cubic BN (F4̄3m), anti-phase boundary on the (110) plane, faults at 30 Å intervals, with lateral offset from the ideal structure, compressive in-plane strain of 2% along both axes by HSE06 on r²SCAN geometries (remark: not checked against measurements) -> calculated band gap narrowing 1.118 eV, valence band edge relative to the perfect crystal's 1.114 eV, conduction band edge relative to the perfect crystal's -0.003 eV, calculated band gap without the fault 5.567 eV
hexagonal indium nitride InN (P6₃mc), I1 stacking fault on (0001), spacing between periodic images d = 49 Å by r²SCAN (remark: not checked against measurements) -> calculated band gap narrowing 0.025 eV, valence band edge relative to the perfect crystal's 0.014 eV, conduction band edge relative to the perfect crystal's -0.011 eV
cubic cadmium sulfide CdS (F4̄3m), extrinsic SF on (111), spacing between periodic images d = 54 Å by r²SCAN (remark: not checked against measurements; a shift away from the gap comes only from the repetition) -> calculated band gap narrowing -0.002 eV, valence band edge relative to the perfect crystal's 0.007 eV, conduction band edge relative to the perfect crystal's 0.009 eV
cubic Ge (Fd3̄m), embedded four-layer slab with hexagonal stacking on (111), both boundaries taken together, periodic images 53 Å apart by HSE06 on r²SCAN geometries (remark: not checked against measurements) -> calculated band gap narrowing 0.258 eV, valence band edge relative to the perfect crystal's 0.088 eV, conduction band edge relative to the perfect crystal's -0.170 eV, calculated band gap without the fault 0.752 eV
cubic indium arsenide InAs (F4̄3m), anti-phase boundary on the (110) plane, laterally shifted from the ideal geometry, 3% out-of-plane compression, constant-stress work term included, 30 Å between periodic faults by r²SCAN (remark: not checked against measurements; a shift away from the gap comes only from the repetition; the bands overlap) -> calculated band gap narrowing 0.105 eV, valence band edge relative to the perfect crystal's 0.231 eV, conduction band edge relative to the perfect crystal's 0.127 eV
cubic C (Fd3̄m), (111) ISF, stretched by 3% perpendicular to the plane, with the work term for that constant stress included, periodic images 49 Å apart by HSE06 on r²SCAN geometries (remark: not checked against measurements; a shift away from the gap comes only from the repetition) -> calculated band gap narrowing -0.021 eV, valence band edge relative to the perfect crystal's 0.015 eV, conduction band edge relative to the perfect crystal's 0.037 eV
AlAs (F-43m), antiphase boundary on (110), after sliding sideways from the ideal structure, under 2% compressive biaxial strain in the plane, repeated every 30 Å by HSE06 on r²SCAN geometries (remark: not checked against measurements) -> calculated band gap narrowing 0.314 eV, valence band edge relative to the perfect crystal's 0.272 eV, conduction band edge relative to the perfect crystal's -0.043 eV, calculated band gap without the fault 1.802 eV
BeTe (F-43m), twin lamella three spacings thick on (111), both faces together, repeated every 59 Å by HSE06 on r²SCAN geometries (remark: not checked against measurements; a shift away from the gap comes only from the repetition) -> calculated band gap narrowing -0.017 eV, valence band edge relative to the perfect crystal's 0.016 eV, conduction band edge relative to the perfect crystal's 0.033 eV